| Crystal | Space group | Case | Functional | Remark | Result |
|---|---|---|---|---|---|
| Hf5In | #123 | - | rev-vdW-DF2 | doubtful: it includes the strain energy of another functional's geometry | formation energy per atom -0.05 eV per atom |
| CaYPd4Al2 | P-6m2 | (11-20) surface, 10.8 Å film | LDA | - | workfunction 4.08 eV |
| BaCoO8Se2 | #12 | - | B3PW91 | - | energy at which optical absorption first reaches 10 per micrometre 6.745 eV; reflectance R at λ = 589 nm 6.714 %; refractive index at 589 nm 1.699; imaginary part of the refractive index at 589 nm 0.000; refractive index at 193 nm 1.978; imaginary part of the refractive index at 193 nm 0.065 |
| Ba3O9SrTa2 | #164 | Zn incorporated on the Ta sublattice, 1 in 4 | r²SCAN | - | calculated largest energy gap near the Fermi level 3.125 eV; calculated highest occupied to lowest unoccupied eigenvalue gap 0.000 eV |
| C4Hf2NbSi | #26 | neutral vacant Hf site (site 1 of 2), 32-atom cell, from the pure elements | PBEsol | - | formation energy 5.56 eV |
| In3SbTe6 | #11 | Se incorporated on the Te sublattice (site 1 of 6), 1 in 24 | PET-OMAD-S+D3(BJ) (machine-learned potential) | - | substitution energy -0.35 eV |
| Cu2MoTi3 | #123 | - | r2SCAN+SOC | - | D(E) averaged from about 0.2 eV below to about 0.2 eV above E_F 1.150 states/eV per atom |
| PdV (100) | #62 | 9.2 Å film | r²SCAN | - | workfunction 4.35 eV |
| Al2CIn | #194 | Zn incorporated on the In sublattice, 1 in 8 | SOGGA | - | D(E) averaged from about 0.4 eV below to about 0.4 eV above E_F 0.192 states/eV per atom |
| BiAlO3 | - | (001) film, about 10 Å thick (on the ordered crystal's own axes), with La for the outermost Bi | r²SCAN | - | ionization potential 5.65 eV |
| Ga3N2P | Cmc21 | (010) surface, 8.8 Å film | r2SCAN+D4 | - | ionization potential 5.61 eV |
| Ni2S3Se | - | atomically thin sheet | PBEsol | - | EA 5.11 eV |